First-principles data

1. transition state of the gas-phase ligand exchange Pt(CH3)3Cp + AlH3 → PtH(CH3)2Cp + AlH2(CH3), singlet channel, step 2 out of 2: ωB97X-D3(BJ) Pt-C distance (bond that the reaction breaks) 2.76 Å, Pt-C Mayer bond order (bond that the reaction breaks) 0.17, Al-H distance (bond that the reaction breaks) 1.85 Å, Al-H Mayer bond order (bond that the reaction breaks) 0.26, Pt-H distance (bond that the reaction forms) 1.61 Å, Pt-H Mayer bond order (bond that the reaction forms) 0.59
2. gas-phase insertion Pt(CH3)3Cp + SiH2 → Pt(SiH2CH3)(CH3)2Cp: ωB97X-D3(BJ) Pt-C distance (broken bond, in the product) 3.43 Å, Pt-C Mayer bond order (broken bond, in the product) 0.00, Pt-Si distance (new bond in the product) 2.29 Å, Pt-Si Mayer bond order (new bond in the product) 0.94, Si-C distance (new bond in the product) 1.88 Å, Si-C Mayer bond order (new bond in the product) 1.10
3. gas-phase protolysis Pt(CH3)2(cod) + CH3OH → Pt(CH3O)(CH3)(cod) + CH4, cod: 1,5-cyclooctadiene: ωB97X-D3(BJ) Pt-C distance (reacting bond in the first reactant) 2.06 Å, Pt-C Mayer bond order (reacting bond in the first reactant) 0.93, Hirshfeld charge on the Pt in the first reactant 0.36 e, H-O distance (reacting bond in the second reactant) 0.96 Å, H-O Mayer bond order (reacting bond in the second reactant) 0.98
4. the transition state of the gas-phase protolysis Pt(MeCp)(CH3)3 + HCl → Pt(MeCp)(CH3)2Cl + CH4, singlet path, step 2 of 2: ωB97X-D3(BJ) Pt-C distance (bond that the reaction breaks) 2.56 Å, Pt-C Mayer bond order (bond that the reaction breaks) 0.33, H-Cl distance (bond that the reaction breaks) 2.30 Å, H-Cl Mayer bond order (bond that the reaction breaks) 0.13, Pt-Cl distance (bond that the reaction forms) 3.23 Å, Pt-Cl Mayer bond order (bond that the reaction forms) 0.27
5. gaseous Pt(CO)3⁻, doublet, anion of: tricarbonylplatinum: ωB97X-D3(BJ) Pt-C distance (center to ligand) 1.907 Å, C-Pt-C angle 120 degrees
6. gaseous Pt(CO)3: PBE0-D3(BJ) Pt-C distance (centre to ligand) 1.922 Å, intrinsic atomic orbital charge on the central Pt 0.50 e, Bader charge on the central Pt 0.29 e
7. intermediate of the gas-phase ligand exchange Pt(MeCp)(CH3)3 + AlH3 → PtH(MeCp)(CH3)2 + AlH2(CH3), on the singlet surface, new bonds made with the old ones still present: ωB97X-D3(BJ) Pt-C distance (bond that the reaction breaks) 2.21 Å, Pt-C Mayer bond order (bond that the reaction breaks) 0.53, Al-H distance (bond that the reaction breaks) 1.75 Å, Al-H Mayer bond order (bond that the reaction breaks) 0.43, Pt-H distance (bond that the reaction forms) 1.73 Å, Pt-H Mayer bond order (bond that the reaction forms) 0.45
8. the transition state of the gas-phase ligand exchange Pt(MeCp)(CH3)3 + AlH3 → PtH(CH3)3 + AlH2(MeCp), singlet path, step 1 of 2: ωB97X-D3(BJ) Pt-C distance (bond that the reaction breaks) 2.32 Å, Pt-C Mayer bond order (bond that the reaction breaks) 0.94, Al-H distance (bond that the reaction breaks) 1.59 Å, Al-H Mayer bond order (bond that the reaction breaks) 0.82, Pt-H distance (bond that the reaction forms) 2.66 Å, Pt-H Mayer bond order (bond that the reaction forms) 0.11
9. the gas-phase ligand exchange Pt(CH2CHCH2)2 + Al(CH3)3 → Pt(CH2CHCH2)(CH3) + Al(CH2CHCH2)(CH3)2: ωB97X-D3(BJ) Pt-C distance (reacting bond in the first reactant) 2.11 Å, Pt-C Mayer bond order (reacting bond in the first reactant) 1.77, Hirshfeld charge on the Pt in the first reactant 0.27 e, Al-C distance (reacting bond in the second reactant) 1.96 Å, Al-C Mayer bond order (reacting bond in the second reactant) 1.05, Hirshfeld charge on the Al in the second reactant 0.59 e
10. transition state of the gas-phase protolysis Pt(MeCp)(CH3)3 + HI → Pt(MeCp)(CH3)2I + CH4, singlet channel, step 1 out of 2: ωB97X-D3(BJ) Pt-C distance (bond that the reaction breaks) 2.23 Å, Pt-C Mayer bond order (bond that the reaction breaks) 0.63, H-I distance (bond that the reaction breaks) 2.15 Å, H-I Mayer bond order (bond that the reaction breaks) 0.46, Pt-I distance (bond that the reaction forms) 3.69 Å, Pt-I Mayer bond order (bond that the reaction forms) 0.08
11. gas-phase ligand exchange Pt(MeCp)(CH3)3 + BH3 → PtH(MeCp)(CH3)2 + BH2CH3: ωB97X-D3(BJ) Pt-C distance (reacting bond in the first reactant) 2.05 Å, Pt-C Mayer bond order (reacting bond in the first reactant) 0.95, Hirshfeld charge on the Pt in the first reactant 0.49 e, B-H distance (reacting bond in the second reactant) 1.20 Å, B-H Mayer bond order (reacting bond in the second reactant) 0.98, Hirshfeld charge on the B in the second reactant 0.18 e
12. the reactant complex of the gas-phase ligand exchange Pt(MeCp)(CH3)3 + Al(CH3)2Cl → Pt(MeCp)(CH3)2Cl + Al(CH3)3, singlet: ωB97X-D3(BJ) Pt-C distance (bond that the reaction breaks) 2.08 Å, Pt-C Mayer bond order (bond that the reaction breaks) 0.94, Al-Cl distance (bond that the reaction breaks) 2.18 Å, Al-Cl Mayer bond order (bond that the reaction breaks) 0.97, Pt-Cl distance (bond that the reaction forms) 4.04 Å, Pt-Cl Mayer bond order (bond that the reaction forms) 0.00
13. gaseous Pt(CO), name: carbonylplatinum: ωB97X-D3(BJ) Pt-C distance 1.783 Å
14. gas-phase insertion Pt(CH3)2(cod) + SiH2 → Pt(SiH2CH3)(CH3)(cod), cod: 1,5-cyclooctadiene: ωB97X-D3(BJ) Pt-C distance (reacting bond in the first reactant) 2.06 Å, Pt-C Mayer bond order (reacting bond in the first reactant) 0.93, Hirshfeld charge on the Pt in the first reactant 0.36 e
15. intermediate of the gas-phase ligand exchange Pt(MeCp)(CH3)3 + AlH3 → PtH(CH3)3 + AlH2(MeCp), on the singlet surface, new bonds made with the old ones still present: ωB97X-D3(BJ) Pt-C distance (bond that the reaction breaks) 2.54 Å, Pt-C Mayer bond order (bond that the reaction breaks) 0.31, Al-H distance (bond that the reaction breaks) 1.81 Å, Al-H Mayer bond order (bond that the reaction breaks) 0.48, Pt-H distance (bond that the reaction forms) 1.74 Å, Pt-H Mayer bond order (bond that the reaction forms) 0.42
16. the gas-phase protolysis Pt(MeCp)(CH3)3 + CH3CH(CH3)OH → Pt(CH3CH(CH3)O)(MeCp)(CH3)2 + CH4: ωB97X-D3(BJ) Pt-C distance (reacting bond in the first reactant) 2.05 Å, Pt-C Mayer bond order (reacting bond in the first reactant) 0.95, Hirshfeld charge on the Pt in the first reactant 0.49 e, H-O distance (reacting bond in the second reactant) 0.96 Å, H-O Mayer bond order (reacting bond in the second reactant) 0.98
17. gas-phase proton-transfer reaction Pt(CH$_2$CHCH$_2$)$_2$ + HCOOH → Pt(CH$_2$CHCH$_2$)(HCOO) + CH$_3$CHCH$_2$: ωB97X-D3(BJ) Pt-C distance (reacting bond in the first reactant) 2.11 Å, Pt-C Mayer bond order (reacting bond in the first reactant) 1.77, Hirshfeld charge on the Pt in the first reactant 0.27 e, H-O distance (reacting bond in the second reactant) 0.97 Å, H-O Mayer bond order (reacting bond in the second reactant) 0.95
18. gaseous PtMe2⁻, doublet, anion of: dimethylplatinum: ωB97X-D3(BJ) Pt-C distance (center to ligand) 2.070 Å, C-Pt-C angle 148 degrees
19. gas-phase ligand exchange Pt(CH3)3Cp + BH3 → PtH(CH3)2Cp + BH2CH3: ωB97X-D3(BJ) Pt-C distance (reacting bond in the first reactant) 2.05 Å, Pt-C Mayer bond order (reacting bond in the first reactant) 0.94, Hirshfeld charge on the Pt in the first reactant 0.49 e, B-H distance (reacting bond in the second reactant) 1.20 Å, B-H Mayer bond order (reacting bond in the second reactant) 0.98, Hirshfeld charge on the B in the second reactant 0.18 e
20. gaseous Pt(CO)2: PBE0-D3(BJ) Pt-C distance (centre to ligand) 1.888 Å, intrinsic atomic orbital charge on the central Pt 0.01 e, Bader charge on the central Pt 0.11 e
21. transition state of the gas-phase ligand exchange Pt(MeCp)(CH3)3 + AlCl3 → Pt(MeCp)(CH3)2Cl + Al(CH3)Cl2, on the singlet surface: ωB97X-D3(BJ) Pt-C distance (breaking bond) 2.94 Å, Pt-C Mayer bond order (breaking bond) 0.19, Al-Cl distance (breaking bond) 2.19 Å, Al-Cl Mayer bond order (breaking bond) 0.85, Pt-Cl distance (forming bond) 3.01 Å, Pt-Cl Mayer bond order (forming bond) 0.23
22. intermediate of the gas-phase ligand exchange Pt(CH3)3Cp + AlH3 → PtH(CH3)2Cp + AlH2(CH3), on the singlet surface, new bonds made with the old ones still present: ωB97X-D3(BJ) Pt-C distance (bond that the reaction breaks) 2.30 Å, Pt-C Mayer bond order (bond that the reaction breaks) 0.41, Al-H distance (bond that the reaction breaks) 1.80 Å, Al-H Mayer bond order (bond that the reaction breaks) 0.36, Pt-H distance (bond that the reaction forms) 1.68 Å, Pt-H Mayer bond order (bond that the reaction forms) 0.50
23. gas-phase ligand exchange Pt(CH3)2(cod) + SiH2Cl2 → Pt(CH3)(cod)Cl + SiH2ClCH3, cod: 1,5-cyclooctadiene: ωB97X-D3(BJ) Pt-C distance (reacting bond in the first reactant) 2.06 Å, Pt-C Mayer bond order (reacting bond in the first reactant) 0.93, Hirshfeld charge on the Pt in the first reactant 0.36 e, Si-Cl distance (reacting bond in the second reactant) 2.04 Å, Si-Cl Mayer bond order (reacting bond in the second reactant) 1.18, Hirshfeld charge on the Si in the second reactant 0.35 e
24. intermediate complex in the ligand exchange Pt(CH$_2$CHCH$_2$)$_2$ + SiH$_2$Cl$_2$ → Pt(CH$_2$CHCH$_2$)Cl + SiH$_2$ClCH$_2$CHCH$_2$ in the gas phase, multiplicity 1, with Pt–C (breaking) and Pt–Cl (forming) as its only reacting bonds: ωB97X-D3(BJ) Pt-C distance (bond that the reaction breaks) 2.11 Å, Pt-C Mayer bond order (bond that the reaction breaks) 1.14, Si-Cl distance (bond that the reaction breaks) 3.25 Å, Si-Cl Mayer bond order (bond that the reaction breaks) 0.05, Pt-Cl distance (bond that the reaction forms) 2.36 Å, Pt-Cl Mayer bond order (bond that the reaction forms) 0.77